compound  symmetry  system  functional  WF [eV]  expt.
4H-Ag  P63/mmc  (10-12) surface  r²SCAN  4.25  Ag (Fm-3m): work function 4.3 eV (approximate)
(0001)-oriented TaS surface  P6_3/mmc  -  r2SCAN+rVV10  5.06  -
(100)-oriented Fe7Ga surface  I4/mmm  -  r²SCAN  4.76  -
(100)-oriented Ti4InN surface  C2/m  -  r²SCAN  3.47  -
(0001)-oriented Lu5Si3N surface  P6_3/mcm  -  r²SCAN  2.87  -
(01-12)-oriented ThB2C surface  R-3m  -  r²SCAN  3.07  -
(10-11)-oriented SrIn3 surface  P6_3/mmc  -  PBEsol  3.67  -
(11-1)-oriented U2Al surface  C2/m  -  r²SCAN  3.60  -
WNi6Zn  P4/mmm  (112) surface, no spin  r²SCAN  5.11  -
(114)-oriented Tb2PtAl4Si2 surface  I4/mmm  -  r²SCAN  4.30  -
LuBiO2  R-3m  (01-12) surface  r²SCAN  3.49  -
(02-21)-oriented NiZnSb2 surface  P-3m1  nonmagnetic calculation  r²SCAN  4.49  -
(113)-oriented NbPd6Al surface  P4/mmm  -  r²SCAN  4.71  -
Ta2WSn  P42/mmc  (112) surface  r²SCAN  4.20  -
(100)-oriented Tm3ZnN surface  Pnma  -  r²SCAN  2.63  -
Ca2InN  Cmcm  (011) surface  LDA  3.14  -